Computed values

Calculations on CH2C(CH2)NH(ads) → CH2C(CH2)N(ads) + H(ads) on Al-terminated θ-phase CuAl2(001) with harmonic transition-state theory on r2SCAN+rVV10//rev-vdW-DF2 (remark: the same calculation in rev-vdW-DF2 missed its lab check on barriers; the surface itself rearranges) yield a log10(kf/s⁻¹) at 200 °C of -2.8, a log10(kf/s⁻¹) at 300 °C of 0.0, a log10(kf/s⁻¹) at 400 °C of 2.0 and a log10 of the reverse reaction rate per site in s⁻¹ at unit coverages and 300 °C of 0.2.
With scalar-relativistic r2SCAN, we obtain for a neutral Ne atom interacting with a neutral Te atom in vacuum (lowest electronic state found) an excitation energy from the lowest to the next electron configuration found at 2.4 Å of 0.58 eV, an excitation energy from the lowest to the next electron configuration found at 2.6 Å of 0.34 eV, an excitation energy from the lowest to the next electron configuration found at 2.8 Å of 0.20 eV, an excitation energy from the lowest to the next electron configuration found at 3 Å of 0.11 eV and an excitation energy from the lowest to the next electron configuration found at 3.25 Å of 0.06 eV.
With DFT-r2SCAN, we obtain for AlN (wurtzite), Be content 16.7% and Si content 16.7% of cation sites (stress-free, one quasi-random Al32Be8Si8N48 cell) a static dielectric tensor component ε11 = ε22 at constant strain (3 ∥ c) of 8.77 and an ε∥(0) for E ∥ c at fixed strain of 9.98.
With CCSD(T)-corrected RPA+rSE//r2SCAN+rVV10, we obtain for AlMe3 adsorbed on bare α-quartz SiO2(0001), closed by siloxane bridges (coverage 0.70 per nm², intact) (remark: not checked against measurements; counts from the monomer, though the vapour can be largely dimers) a binding energy to the surface (negative if bound) of -0.47 eV.
Calculations on the reaction SeOF2(g) + e⁻ → SeOF⁻(g) + F(g) with CCSD(T)//ωB97X-D3(BJ) (remark: not checked against measurements) yield a 0 K thermochemical threshold energy of 1.99 eV.
Calculations on Br on N's site in beta-Si3N4 (space group P63/m) (on the 2c site with 3 Si neighbours at a mean 1.73 Å) with DD-RSH-CAM yield a transition level ε(2+/1+) measured from the VBM of 3.17 eV, a transition level ε(2+/1+) measured down from the CBM of 3.71 eV, a transition level ε(1+/0) measured from the VBM of 3.78 eV and a transition level ε(1+/0) measured down from the CBM of 3.10 eV.
With ωB97M-V//ωB97X-D3(BJ), we obtain for the gas-phase dissociation VOF3⁻ → VF3⁻ + O (remark: not checked against measurements; unsure, as CCSD(T) disagrees) a dissociation energy at 0 K of 6.34 eV.
With HSE06 on r2SCAN geometries, we obtain for an In atom (bonded to 5 O; 3.75 Å from the defect) at an O vacancy (charge 0; the missing O was bonded to 3 In and 1 Ga; nearest metals In at 1.4 Å, Ga at 2.1 Å, In at 2.3 Å, In at 2.6 Å and Zn at 3.3 Å) in amorphous 3:2:1 indium-gallium-zinc oxide (remark: such values missed their lab check, which had only other elements; a learned potential made the glass; it may ionize in a larger cell) a quadrupole coupling constant C_Q of ¹¹⁵In of -285 MHz.